r2SCAN run on Ta3Fe8Pt [R3m] finished: (ρλ)_max (worst transport axis) = 25.0 ×10⁻¹⁶ Ω m², transport spin polarisation = 32 %
r2SCAN run on Pd2Pt8Zn [C2/m] finished: interband contribution to ε2 at 0.5 eV = 194, interband contribution to ε2 at 0.75 eV = 120, interband contribution to ε2 at 1 eV = 79, interband contribution to ε2 at 1.25 eV = 51, interband contribution to ε2 at 1.5 eV = 39, interband contribution to ε2 at 2 eV = 24
r2SCAN run on YMgHg2 [Fm-3m] finished: interband contribution to ε2 at 3 eV = 11, interband contribution to ε2 at 5 eV = 4.2
HSE06 run on BaCuIrO5 [P-1] finished: theoretical band-gap energy = 0.86 eV
HSE06 run on Ag2TeO4 [C2/m] finished: theoretical smallest direct band-gap energy Eg,dir = 1.58 eV, bandgap calculated with spin–orbit coupling (SOC) = 0.68 eV, theoretical minimum direct band gap with spin-orbit coupling = 1.54 eV
r2SCAN run on ScAm(BO3)2 [R-3] finished: energy above the ground-state hull = 23 meV per atom, atomisation energy per atom = 6.71 eV per atom, D_calc = 5.87 g/cm^3, ΔHf (incl. SOC) = -3.142 eV per atom
r2SCAN run on SmPdIn [P-62m] finished: density of states at the Fermi level = 0.88 per eV per atom
r2SCAN run on SrY4Pd5 [P4/mmm] finished: interband contribution to ε2 at 3 eV = 5.4, interband contribution to ε2 at 5 eV = 8.8